First-principles data

[hybrid DFT (HSE06)] rhombohedral Fr3Mn2O8 (R-3m, rhombohedral): theoretical VBM–CBM gap = 0.0 eV
[DFT (r2SCAN)] Ti5RhIr6 (Immm): theoretical VBM–CBM gap = 0.0 eV
[hybrid DFT (HSE06)] monoclinic Mg4Co5Te3O18 (C2/c, monoclinic): theoretical VBM–CBM gap = 3.2 eV
[hybrid DFT (HSE06)] tetragonal KBaUO4 (I4mm, tetragonal): theoretical VBM–CBM gap = 3.7 eV